With r2SCAN meta-GGA, we obtain for Sr₃Si₈P₁₄ in P2₁/c a hole effective mass along c of 0.37 m_0, a hole effective mass along [010] of 0.39 m_0 and a mh* (⊥ bc plane) of 5.3 m_0.
Calculations on CuF₃ in C2/m with r2SCAN+rVV10 yield a hole effective mass along [010] of 7.9 m_0 and a hole effective mass along a of 8.4 m_0.
Calculations on C₁₀H₆F₄I₂N₂S in P-1 with r2SCAN+rVV10 yield an effective mass of holes at an angle of 17° to [11−1] of 3.3 m_0, an effective mass of holes at an angle of 23° to [1−1−1] of 7.5 m_0 and an effective mass of holes at an angle of 18° to [111] of 8.4 m_0.
With r2SCAN meta-GGA, we obtain for La₂ZnO₄ in C2/m a hole effective mass along a of 2.1 m_0, a hole effective mass along [010] of 3.5 m_0 and a hole effective mass perpendicular to the ab plane of 4.8 m_0.
With r2SCAN+rVV10, we obtain for Cs₂(O₂)Cl in C2/m a valence-band hole effective mass at an angle of 14° to c of 5.0 m_0, a hole effective mass at 14 degrees from the direction perpendicular to the bc plane of 7.6 m_0 and a hole effective mass along [010] of 16 m_0.
With r2SCAN meta-GGA, we obtain for Mg₃GaAs₃ in Pnma a hole effective mass along [010] of 0.18 m_0, a hole effective mass along c of 1.5 m_0 and a hole effective mass along a of 3.1 m_0.
With r2SCAN meta-GGA, we obtain for Zn3BeS4 in I-42m an effective hole mass parallel to the ab plane of 0.77 m_0 and a hole effective mass along c of 0.76 m_0.
With r2SCAN+U+rVV10, we obtain for VI₃ in C2/c a hole effective mass along [010] of 1.1 m_0, a mh* (⊥ bc plane) of 1.2 m_0 and a hole effective mass along c of 1.4 m_0.
With r2SCAN meta-GGA, we obtain for wurtsalt ZnZrN₂ an effective hole mass parallel to the ab plane of 0.46 m_0 and a hole effective mass along c of 1.6 m_0.
With r2SCAN meta-GGA, we obtain for Hf3SiO8 in I-42m an effective hole mass parallel to the ab plane of 2.8 m_0 and a hole effective mass along c of 3.1 m_0.
Calculations on K₃SbCl₇ in Cm with r2SCAN+rVV10 yield a hole effective mass along [010] of 15 m_0, a hole mass 2° off the a-axis of 20 m_0 and a valence-band hole effective mass at an angle of 2° to the reciprocal axis c* of 47 m_0.
With r2SCAN meta-GGA, we obtain for BaCaPb in Pnma a hole effective mass along a of 0.52 m_0, a hole effective mass along [010] of 0.59 m_0 and a hole effective mass along c of 4.0 m_0.